Simulation summary

(101) face of alpha-cristobalite SiO$_{2}$ with 2.4 O-bound trimethylsilyl groups and 2.4 OH groups per square nanometre, F atom (in F2N; bonded to N; one of 2 alike) of reacted NF3 (split into CH3F2N (with CH3 from the slab, with no bond to the surface) and F (on Si)), surface coverage 0.61 nm⁻²
functional: HSE06 ΔSCF on r2SCAN+rVV10 geometries
remark: not checked against measurements; one of several forms of this termination; other products may be lower
F 1s core-level shift (CLS) from the line of F bound to N in gas-phase NF$_{3}$: -3.26 eV

Si, nearest-neighbor $\mathrm{Ge_{Si}}$–$\mathrm{F_{i}}$ pair, charge +1, atom: F with 2 Si at 1.75 Å, part of the defect
functional: HSE06 ΔSCF on r2SCAN geometries
remark: such values missed their lab check, which had only other elements; one k-point can split like atoms by about 0.3 eV
F 1s XPS chemical shift vs. interstitial F (q = +1): 0.01 eV

bare (001) surface of monoclinic HfO$_{2}$, F atom (in F5W; bonded to W, and to Hf of the surface; F-W 2.12 Å, F-surface Hf 2.10 Å) of reacted WF6 (split into F5OW (with O from the slab, on Hf) and F (on Hf)), surface coverage 0.95 nm⁻²
functional: HSE06 ΔSCF on r2SCAN+rVV10 geometries
remark: not checked against measurements; the surface is metastable, as it has a lower form; other products may be lower
F 1s core-level shift (CLS) from the line of F bound to W in gas-phase WF$_{6}$: -1.82 eV

hydroxylated α-Al$_{2}$O$_{3}$(0001) surface with 15.3 bridging OH groups per nm², F atom (in F4HMoO; bonded to Mo; accepting an H bond from O; one of 3 alike) of the adsorbed product of the step O-MoF5* + H2O → O-MoF4(OH)* + HF (earlier: MoF6 binds at O-H and loses F as HF), surface coverage 0.73 nm⁻²
functional: PBEsol ΔSCF on r2SCAN+rVV10 geometries
remark: not checked against measurements; the product may have lower forms; less sure, as electrons probably drifted into a level that the hole pulls down
F 1s core-level shift (CLS) from the line of F bound to Mo in gas-phase MoF$_{6}$: -3.63 eV

Ru(0001), with a quarter layer of O in hcp hollows (2×2), F atom (bonded to Hf; one of 2 alike) of intact adsorbed HfF4, coverage 0.99 per nm²
functional: r2SCAN ΔSCF on r2SCAN+rVV10 geometries
remark: not checked against measurements
ΔBE(F 1s) vs. F bonded to Hf in HfF$_{4}$(g) (adsorbate-free surface work function Φ added): -3.15 eV
initial-state term of ΔE$_{B}$(F 1s) relative to F attached to Hf in HfF$_{4}$ gas, after adding the work function Φ of the adsorbate-free surface: -0.89 eV
electronic relaxation part of the work-function-corrected fluorine 1s XPS shift vs. F attached to Hf in HfF$_{4}$ vapour (Φ of the adsorbate-free surface added): -2.26 eV

bare RuAl(110), F atom (in C4F3; bonded to C; F-C 1.34 Å) of reacted hexafluorobutadiene (split into 3 × F (on Al and Ru) and C4F3 (on Al and Ru)), coverage 1.00 per nm²
functional: RPBE ΔSCF on r2SCAN+rVV10 geometries
remark: not checked against measurements; other products may be lower
F 1s binding energy shift relative to F bonded to C in gas-phase C$_{4}$F$_{6}$ (1.35 Å from its heavy neighbor), with the adsorbate-free surface's work function added: -2.72 eV

clean (010)-oriented NiSi surface (Pnma convention, b shorter than a and c), F atom (bonded to Mo, and to Ni of the surface) of intact adsorbed MoF6, surface coverage 0.89 nm⁻²
functional: PBEsol ΔSCF on r2SCAN+rVV10 geometries
remark: not checked against measurements; the thin slab distorts; the surface is metastable, as it has a lower form; partly dissociated, with a bond stretched by over 18%; at best metastable, as a reacted form is lower
ΔBE(F 1s) vs. F bonded to Mo in MoF$_{6}$(g) (adsorbate-free surface work function Φ added): -3.92 eV

pristine am-InGaZnO$_{4}$ surface, F atom (in CF; bonded to C) of reacted CF2 (split into CF (on Ga and O) and F (on Ga and Zn)), surface coverage 0.86 nm⁻²
functional: PBEsol ΔSCF on r2SCAN+rVV10 geometries
remark: not checked against measurements; one small patch, and a learned potential made the glass; other products may be lower; less sure, as electrons probably drifted into a level that the hole pulls down
F 1s core-level shift (CLS) from the line of F bound to C in gas-phase CF$_{2}$: -1.52 eV